Calculated properties

| Compound | Symmetry | System | Theory | Remark | Result |
|---|---|---|---|---|---|
| tetragonal (P42/nmc) ZrO2 with Ge on 6.25% of the cation sites | - | clamped to the polar phase's (001) plane at +1% biaxial strain, in its own lowest orientation, one quasi-random Zr30Ge2O64 cell | HSE06 on r2SCAN+rVV10 geometries | the same calculation in r2SCAN+rVV10 missed its lab check; the tetragonal cell is distorted, and is tetragonal only on average | ΔE relative to the polar Pca2_1 film -11.7 meV per formula unit |
| wz-AlN with O impurities on 6.25% of anion lattice sites, compensated by vacancies on 2.08% of cation lattice sites | - | Al₄₇N₄₅O₃ supercell, cell relaxed to zero stress, no domain walls | PBEsol | not checked against measurements | piezoelectric coefficient e33 1.55 C/m2; piezoelectric coefficient e31 -0.69 C/m2; piezoelectric coefficient e15 -0.35 C/m2; e31,f -1.17 C/m2 |
| Ge_Mo in free-standing monolayer 2H-MoSe₂ | - | - | r2SCAN+rVV10 with spin–orbit coupling | such values missed their lab check | E(0/+) - E_VBM -0.04 eV; E_CBM - E(0/+) 1.50 eV; vacuum-aligned ε(+1/0) -5.52 eV; E(−/0) - E_VBM 0.76 eV; E_CBM - E(−/0) 0.70 eV; vacuum-aligned ε(0/-1) -4.72 eV |
| electron-impact dissociative attachment of GeCl₃(NCO) gas forming GeCl₂(NCO) and Cl⁻ | - | - | ωB97M-V//ωB97X-D3(BJ) | not checked against measurements | 0 K thermochemical threshold energy 0.26 eV |
| non-crystalline VSi₂ | - | liquid-quenched | r2SCAN on PBEsol geometries | not fully relaxed; a learned potential made the glass | approximate vanadium share of the summed partial densities of states at the Fermi energy 87 %; approximate silicon share of the summed partial densities of states at the Fermi energy 13 % |
| hydrogen interstitial in melt-quenched amorphous InGaZnO₄ (3 K/ps) | - | averaged across sites | DD-PBE0 + transition-state theory with r2SCAN prefactors | a learned potential made the glass; not checked against measurements; only 11 of 32 sites gave a value; in r2SCAN it would probably ionise first at some sites; a larger cell would probably lower r2SCAN's barrier at most sites | log10(k/s⁻¹) for the lowest-barrier M–H → hydroxyl conversion at 100 °C, q = -1 -1.8; log10(k/s⁻¹) for the lowest-barrier M–H → hydroxyl conversion at 250 °C, q = -1 2.5; log10(k/s⁻¹) for the lowest-barrier M–H → hydroxyl conversion at 400 °C, q = -1 4.9 |
| pair of neutral Mg and Mn atoms in vacuum | - | μ < 0 if Mn is δ−, lowest-energy electronic solution found | scalar-relativistic r2SCAN | - | dipole moment at R = 2.8 Å -0.62 D; dipole moment at R = 3 Å -0.35 D |
| a-In-Ga-O (cation ratio In:Ga = 3:1) | - | O atom (bonded to 3 In and 1 Ga; 3.58 Å from the defect) at interstitial H (charge -1; as a hydroxyl; nearest metals In at 2.6 Å, In at 2.6 Å, In at 3.2 Å, Ga at 3.2 Å and In at 3.3 Å) | r2SCAN | such values missed their lab check; a learned potential made the glass; it may ionize in a larger cell; metals trap two of the electrons, and in HSE06 such forms are almost never as stable as charge +1 | nuclear quadrupole coupling constant C_Q of ¹⁷O -1.20 MHz; quadrupolar asymmetry 0.43 |
| zinc-blende CdS | #216 | magnesium incorporated on the cadmium sublattice (Mg_Cd) | r2SCAN | - | r_min(Mg–S), charge state q = 0 2.45 angstrom; Δr(Mg) from the lattice site, q = 0 0.02 angstrom |
| Se–F bond scission on electron attachment to gas-phase SeF giving Se⁻ and neutral F | - | - | r2SCAN-D4//ωB97X-D3(BJ) | not checked against measurements | 0 K thermochemical threshold energy 1.43 eV |
| gas-phase ion-pair formation e⁻ + MoMeCl → MoMe⁺ + Cl⁻ + e⁻ | - | - | PBE0-D3(BJ)//ωB97X-D3(BJ) | not checked against measurements | 0 K thermochemical threshold energy 7.83 eV |
| the gas-phase reaction TiCpEt3 → TiCpHEt2 + C2H4 | - | - | PBE0-D3(BJ) | - | absolute wavenumber of the transition state's imaginary normal mode 84 cm⁻¹; internuclear distance of the partially broken C-H bond in the activated complex 2.490 angstrom; internuclear distance of the partially broken Ti-C bond in the activated complex 3.280 angstrom; interatomic distance between titanium and hydrogen in the transition state, for the bond that forms 1.722 angstrom |
| CH₃CH₂OH* → CH₃CHOH* + H* on Ir(111) precovered with 11.6 F/nm² | - | periodic surface cell of 1.03 square nanometres | harmonic transition-state theory on optB88-vdW//rev-vdW-DF2 | the same calculation in rev-vdW-DF2 missed its lab check on clean surfaces' barriers | log10 of the forward rate constant in s⁻¹ at 200 °C 5.4; log10 of the forward rate constant in s⁻¹ at 300 °C 6.8; log10 of the forward rate constant in s⁻¹ at 400 °C 7.7; log₁₀(k_−1/s⁻¹), reverse step, per site with θ = 1 for each reacting adsorbate, T = 300 °C 6.4 |
| α-Al₂O₃ | - | tin incorporated on the aluminum sublattice (Sn_Al), charge 0, spin 1/2, about C3 symmetry, nucleus: Al with 6 O at 1.85 to 2.01 Å, 4.94 Å from the atom with the most spin, mean of 3 alike | PBEsol on HSE06 geometries | this charge is never the stable one | quadrupole coupling constant CQ(²⁷Al) 2.55 MHz; Voronoi atomic spin population ρ 0.001 electrons |
| amorphous mixed oxide of indium, gallium and zinc in the atomic proportions 5:1:6 | - | Zn atom (bonded to 5 O; 3.98 Å from the defect) at an O vacancy (charge +2; the missing O was bonded to 2 In and 2 Zn; nearest metals Zn at 2.3 Å, In at 2.4 Å, Zn at 2.5 Å, In at 2.6 Å and Zn at 3.0 Å) | r2SCAN | such values missed their lab check; a learned potential made the glass | ⁶⁷Zn NQCC (C_Q) -17.3 MHz; quadrupolar asymmetry 0.29 |
| H loss from cyclo[C(CCH₃)CHCH(O)CHCH]* to the surface, giving cyclo[C(CCH₂)CHCH(O)CHCH]* + H*, on Ru(10-11) | - | - | rev-vdW-DF2 | this method missed its lab check | activation energy from the adsorbed reactant 0.33 eV |